Within r2SCAN molecular dynamics, the recoil ejection of Al from the surface of pristine Al(110) after an uptake of 6.7 Cl atoms nm⁻² (kick along the outward normal to the Al atom, which has 7 Al-Al and 2 Al-Cl bonds to the surface and lies 2.08 Å below the highest atom, 0.90 nm² cell at 0 K, one trajectory after a recoil of 8.192 eV, the departing fragment being the kicked atoms with any ligands that hung on them, less any that have broken away) is found to have a Δz_frag at t = 7.15 fs of 0.54 Å, a Δz_frag at t = 15.41 fs of 1.07 Å, a Δz_frag at t = 28.81 fs of 1.57 Å, a Δz_frag at t = 56.86 fs of 2.03 Å, a Δz_frag at t = 92.4 fs of 2.56 Å and a Δz_frag at t = 119.67 fs of 3.07 Å. Within r2SCAN molecular dynamics, the recoil ejection of MoH from the surface of pristine Mo(110) after an uptake of 14.3 H atoms nm⁻² (MoH incl. shared ligands, outward surface-normal recoil of 8.426 eV (one trajectory), 10 Mo-Mo, 2 Mo-H, 2 H-Mo surface bonds, Mo 1.08 Å below the top atom, 0.84 nm² cell, 0 K, fragment: kicked atoms plus attached ligands, detached ones removed) is found to have a Δz_frag at t = 13.99 fs of 0.56 Å, a Δz_frag at t = 27.19 fs of 1.03 Å, a Δz_frag at t = 42 fs of 1.50 Å, a Δz_frag at t = 60.69 fs of 2.04 Å, a Δz_frag at t = 80.46 fs of 2.50 Å and a Δz_frag at t = 109.06 fs of 3.03 Å.